Simulation summary

Within HSE06, orthorhombic TiW intermetallic [Amm2] is found to have a calculated band-gap energy of 0.00 eV.